{"compound": "gaseous Cu(NMe2)", "system": "name: (dimethylamido)copper", "method": "ωB97M-V without VV10//ωB97X-D3(BJ)", "remark": "not checked against measurements", "average static electronic dipole polarizability [Å³]": 10.2}
{"compound": "diamond cubic elemental silicon", "system": "F_i–V_Si, net magnetization 1 μB (q = 0), 2 μB (q = -1)", "method": "r2SCAN", "remark": "the spin is unsure; such values missed their lab check", "energy released on relaxing charge state 0 from the equilibrium geometry of charge state -1 to its own [eV]": 0.11, "mean number of phonons emitted (Huang–Rhys factor) on relaxing in charge state 0 from the charge -1 geometry": 8.9, "energy of the effective phonon mode at charge 0, 1D configuration coordinate for the 0/-1 transition [meV]": 12, "energy released on relaxing charge state -1 from the equilibrium geometry of charge state 0 to its own [eV]": 0.15, "mean number of phonons emitted (Huang–Rhys factor) on relaxing in charge state -1 from the charge 0 geometry": 11, "energy of the effective phonon mode at charge -1, 1D configuration coordinate for the 0/-1 transition [meV]": 13}
{"compound": "gaseous MoPhF5⁺", "system": "doublet, rearranged, cation of: pentafluoro(phenyl)molybdenum", "method": "ωB97X-D3(BJ)", "Hirshfeld charge q(Mo) [e]": 1.18, "min. signed Hirshfeld charge on one F atom [e]": -0.13, "highest Hirshfeld charge on any F atom [e]": -0.03, "Hirshfeld ρ_s(Mo)": 0.78, "lowest Hirshfeld spin population (N_α − N_β) on one F atom": 0.00, "maximum Hirshfeld atomic spin population for F": 0.07}
{"compound": "the aqueous cleavage of the Si-Si bond of SiH2(SiH3)-SiH3 (a cluster model of silicon) by H2F3⁻", "system": "3 further explicit waters, etchant at 1 mol/L, associative path", "method": "PBE0-D3(BJ)/SMD//B3LYP-D4", "remark": "this method missed its lab check", "G(reactant complex) − G(separated reactants) at 25 °C [kJ/mol]": 30.3, "Gibbs activation energy ΔG‡ of TS1 measured from the separate reactants (2 H transfers with formation of the Si-F bond, 25 °C) [kJ/mol]": 73.6, "free energy ΔG of the reaction intermediate referenced to infinitely separated reactants (adduct, 25 °C) [kJ/mol]": 68.4, "Gibbs free energy change from the separate reactants to transition state 2 (Si–Si bond rupture with 2 H transfers) at 25 °C [kJ/mol]": 107.0, "free energy of the product complex with respect to the isolated reactants at 25 °C [kJ/mol]": -28.9}
{"compound": "SiClF3(ads) → SiClF2(ads) + F(ads) on Ni-terminated δ-Ni2Si(100) (axes b < a < c)", "method": "harmonic transition-state theory on RPBE//rev-vdW-DF2", "remark": "DFT didn't follow the whole path", "lg(k_rev/s⁻¹) at 300 °C, site-normalised, unit coverages": 0.6, "log10 of the reactive sticking coefficient at 300 °C": -14.3}
{"compound": "gaseous PtCl4", "system": "name: platinum tetrachloride", "method": "r²SCAN-D4//ωB97X-D3(BJ)", "remark": "not checked against measurements; a ground state's spin is unsure", "adiabatic ionization potential with rearrangement of the cation [eV]": 10.85}
{"compound": "an isolated pair of neutral Y atoms", "system": "lowest electronic state found, the interaction energy over the bare nuclei's repulsion", "method": "scalar-relativistic r²SCAN", "remark": "not checked against measurements", "Coulomb screening factor for atoms 2.2 Å apart": 1.79e-05, "Coulomb screening factor for atoms 2.4 Å apart": -7.18e-05, "Coulomb screening factor for atoms 2.6 Å apart": -0.000130}
{"compound": "diffusion of the Si vacancy along the coincidence interface of Pnma NiSi(010) with Ta-terminated WC-type TaN(0001)", "system": "matched at 5:19 surface cells, rotated by 7.4°, TaN strained by 3.5% and -3%", "method": "RPBE", "remark": "the same calculation in r2SCAN missed its lab check; an idealized interface", "ΔE_seg (reference: same defect in bulk NiSi, negative = segregation favored) [eV]": -0.76}